First-principles data

Sc-substituted polar orthorhombic HfO₂ with Sc on 12.5% of cation sites and 3.12% of the O sites vacant to compensate it, uniform cation-plane-crossing switching path through Pbcm (oxygen crosses), (111) film, ε_biax = 0%, one quasirandom Hf₂₈Sc₄O₆₂ cell by HSE06 on r2SCAN+rVV10 geometries (remark: not checked against measurements) -> ferroelectric switching barrier 184.2 meV per formula unit
cadmium-doped wurtzite ZnO (8.33% of cation sites), (0001)-oriented film at -3% biaxial strain, single Zn₄₄Cd₄O₄₈ special quasirandom structure, lowest unconstrained polarization-switching path found for 48 formula units by PBEsol (remark: not checked against measurements) -> ferroelectric switching barrier 65.8 meV per formula unit
Pca21 Hf₀.₅Zr₀.₅O₂ with Se replacing 3.12% of the anions, stress-free, one Hf₁₆Zr₁₆O₆₂Se₂ SQS, homogeneous ferroelectric reversal along the tetragonal-mediated path by r²SCAN (remark: not checked against measurements; the tetragonal structure is distorted) -> ferroelectric switching barrier 85.6 meV per formula unit, total energy change on polarization reversal with the dopant configuration frozen 5.4 meV per formula unit, spontaneous polarisation along c, taken as half the switched charge 59.7 μC/cm²
Zn-substituted polar orthorhombic ZrO₂ with Zn on 3.12% of cation sites and 1.56% of the O sites vacant to compensate it, Zr₃₁ZnO₆₃ SQS (one configuration), (001) film strained biaxially by 0%, collective polarization reversal with role reversal of polar and spacer layers by LDA (remark: not checked against measurements) -> ferroelectric switching barrier 37.0 meV per formula unit, total energy change on polarization reversal with the dopant configuration frozen 20.1 meV per formula unit, spontaneous polarisation along c, taken as half the switched charge 51.8 μC/cm²
Pca2₁ Hf₀.₅Zr₀.₅O₂ with Y on 9.38% and V on 9.38% of the cation sites, stress-free cell, one SQS of composition Hf₁₃Zr₁₃Y₃V₃O₆₄, uniform +P to -P reversal, polar ↔ spacer layers by HSE06 on r2SCAN+rVV10 geometries (remark: not checked against measurements; the polar phase is strongly distorted) -> ferroelectric switching barrier 29.5 meV per formula unit
(B, Gd)-codoped w-AlN with B on 12.5% and Gd on 12.5% of cation sites, no applied stress, one quasirandom Al₃₆B₆Gd₆N₄₈ supercell, lowest-energy route found for polarity inversion of 48 f.u., path unconstrained by r²SCAN (remark: not checked against measurements) -> ferroelectric switching barrier 36.0 meV per formula unit
Zr-substituted wurtzite AlN (cation-site fraction 6.25%) with compensating cation vacancies (cation-site fraction 2.08%), (0001)-oriented film at +1% biaxial strain, single Al₄₄Zr₃N₄₈ special quasirandom structure, lowest unconstrained polarization-switching path found for 48 formula units by r²SCAN (remark: not checked against measurements) -> ferroelectric switching barrier 73.1 meV per formula unit
polar orthorhombic (Pca21) ZrO2 with La on 6.25% of the cation sites and Ta on 6.25% of the cation sites, (001) film at -2% biaxial strain, one quasi-random Zr28La2Ta2O64 cell, uniform polarization reversal with oxygen crossing the cation planes, through Pbcm by r2SCAN+rVV10 (remark: not checked against measurements) -> ferroelectric switching barrier 104.3 meV per formula unit, total energy change on polarization reversal with the dopant configuration frozen -0.1 meV per formula unit, spontaneous polarisation along c, taken as half the switched charge 66.2 μC/cm²
Pca21 Hf₀.₅Zr₀.₅O₂ with S replacing 1.56% of the anions, zero stress, single Hf₁₆Zr₁₆O₆₃S SQS, homogeneous polarization switching via Pbcm, O ions crossing the cation planes by r²SCAN (remark: not checked against measurements) -> ferroelectric switching barrier 143.5 meV per formula unit, total energy change on polarization reversal with the dopant configuration frozen 0.9 meV per formula unit, spontaneous polarisation along c, taken as half the switched charge 65.7 μC/cm²
Pca2₁ HfO₂ with Sr on 6.25% and Mo on 6.25% of the cation sites, stress-free, one Hf₂₈Sr₂Mo₂O₆₄ SQS, homogeneous ferroelectric reversal along the tetragonal-mediated path by HSE06 on r2SCAN+rVV10 geometries (remark: not checked against measurements) -> ferroelectric switching barrier 12.6 meV per formula unit
wurtzite AlN with Ca on 16.7% of the cation sites and Zr on 16.7% of the cation sites, (0001) film at 0% biaxial strain, one quasi-random Al32Ca8Zr8N48 cell, uniform polarization reversal through the layered hexagonal structure by LDA (remark: not checked against measurements) -> ferroelectric switching barrier 264.2 meV per formula unit, total energy change on polarization reversal with the dopant configuration frozen -17.5 meV per formula unit, spontaneous polarisation along c, taken as half the switched charge 110.8 μC/cm²
(Mg, Ti)-codoped w-AlN with Mg on 16.7% and Ti on 16.7% of cation sites, (0001) film with εxx = εyy = -2% in the film plane, one Al₃₂Mg₈Ti₈N₄₈ SQS supercell, all dipoles reversed together via the layered hexagonal structure by HSE06 on r2SCAN+rVV10 geometries (remark: not checked against measurements) -> ferroelectric switching barrier 407.0 meV per formula unit